Simulation summary

Ge$_2$STe(010) in Cm, 4.0 Å film by PET-OMat-S (machine-learned potential) => surface energy 0.2 J/m²
ScV2N2Br in P-6m2, Se substituting for Br, 1 in 4 by LDA => density of states within about 0.4 eV of the Fermi level 0.726 states/eV per atom, net spin moment of the cell 0.000 μB, largest spin moment on one atom 0.000 μB
HfZrGe$_2$O$_8$ in I$\bar{4}$m2 by PBE0@PBE => computed band gap 6.8 eV
In$_3$Ga$_2$As$_5$(010) in Cm, 8.5 Å film by PBE+D3(BJ) => electron affinity 3.9 eV
TiAlC$_2$ in R$\bar{3}$m by PBE => formation energy -0.1 eV per atom
BaZrS3 in P3m1 by PBEsol => volume 25 Å³ per atom
In4Ga2SeS5, sheet by PBE+D3 (remark: doubtful: it includes the strain energy of another functional's geometry) => energy of mixing from In2GaSe3 and In2GaS3 as such sheets -0.825 meV/atom
SnGe in R$\bar{3}$m, Ga dopant on a Sn site, 1 in 14 by PBEsol => density of states within about 0.4 eV of the Fermi level 0.152 states/eV per atom